Simulation summary

We ran r2SCAN meta-GGA on the (11-20) surface of K4HgP2 (R-3m) (14.0 Å film) and found that its E_vac − E_VBM is 2.8 eV.

We ran HSE06 hybrid DFT on a (11-20)-oriented wurtzite indium nitride surface (P63mc) (7.0 Å film) and found that its E_vac − E_VBM is 5.8 eV.

We ran revPBE on a two-dimensional crystal of ZrSSe and found that its E_vac − E_VBM is 5.7 eV.

We ran LDA+U on the (10-10) surface of wurtzite CuCl (P63mc) (6.6 Å film) and found that its E_vac − E_VBM is 6.5 eV.

We ran r²SCAN+rVV10 on a two-dimensional crystal of ordered Sn0.75Si0.25S2 (C2/m) (2 layers) and found that its E_vac − E_VBM is 6.9 eV.

We ran GGA-PBE on the (001) surface of wolframite-type MgWO4 (P2/c) (7.5 Å film) and found that its E_vac − E_VBM is 6.9 eV.

When a (11-20)-oriented ordered AlP0.5As0.5 surface (P3m1) (3.9 Å film) is calculated with r2SCAN meta-GGA, the E_vac − E_VBM is 6.1 eV.

We ran GGA-PBE on a (100)-oriented Al3P2As surface (I-4m2) (3.9 Å film) and found that its E_vac − E_VBM is 5.8 eV.

We ran HSE06@PBE on the (110) surface of zinc-blende SiGe (F-43m) (9.8 Å film, hydrogen-capped) and found that its E_vac − E_VBM is 4.9 eV.

When a (11-20)-oriented ordered Mg0.5Zn0.5O surface (P3m1) (9.8 Å film) is calculated with SCAN, the E_vac − E_VBM is 5.9 eV.

When a two-dimensional crystal of tetradymite-type Sb2SeTe2 (3 layers) is calculated with DFT-LDA, the E_vac − E_VBM is 4.9 eV.

We ran PBE0@PBE on a two-dimensional crystal of Sb2Te3 (antimony telluride) (Pnma) (2 layers) and found that its E_vac − E_VBM is 5.1 eV.

When a two-dimensional crystal of ordered WS1.5Se0.5 (Cm) (1 layer) is calculated with PBE+D3(BJ), the E_vac − E_VBM is 5.5 eV.

We ran GGA-PBE on a (010)-oriented GaIn5As6 surface (Cm) (13.0 Å film) and found that its E_vac − E_VBM is 4.8 eV.

We ran PBEsol+D3(BJ) on a two-dimensional crystal of ordered GaTe0.5Se0.5 (P3m1) (3 layers) (remark: doubtful) and found that its E_vac − E_VBM is 5.3 eV.

When a two-dimensional crystal of ordered W0.5Mo0.5O3 (Pmc21) (2 layers) is calculated with PBE0@PBE (remark: doubtful), the E_vac − E_VBM is 10.3 eV.